We ran HSE06 on an O vacancy near the interface of amorphous ZrO2 on amorphous Al2O3 (0.6 Å into the amorphous ZrO2 from interface 1, at a site bonded to 3 Zr) (remark: one site in one model; not converged with the cell's size; this method missed its lab check) and found that its transition level above valence band of amorphous ZrO2 (+1/0) is 4.02 eV, its transition level below conduction band of amorphous ZrO2 (+1/0) is 1.04 eV, its transition level above valence band of amorphous Al2O3 (+1/0) is 4.07 eV and its transition level below conduction band of amorphous Al2O3 (+1/0) is 1.37 eV.